First-principles data

Within DFT-PBE, GaAl5Sb3As3 (Pm) (remark: doubtful: it includes the strain energy of another functional's geometry) is found to have an energy relative to the composition-weighted average of GaAl₅Sb₆ and GaAl₅As₆ in their Pm forms of 33.08 meV atom⁻¹.